DFT results

Ba2ZnUO6 (space group Fm-3m)
functional: r2SCAN
density: 7.56 g/cm³
energy above competing phases: 5 meV/atom
cohesive energy: 5.83 eV/atom

HgCl2·H2O (space group P21, #4)
functional: r2SCAN+rVV10
density: 4.61 g/cm³
energy above competing phases: 34 meV/atom
cohesive energy: 2.74 eV/atom

KWO2N (space group Pmc21)
functional: r2SCAN+rVV10
density: 6.91 g/cm³
energy above competing phases: 34 meV/atom
cohesive energy: 5.74 eV/atom

Tl2PtAs2S6 (space group P-3, #147)
functional: rev-vdW-DF2
density: 5.99 g/cm³
energy above competing phases: 18 meV/atom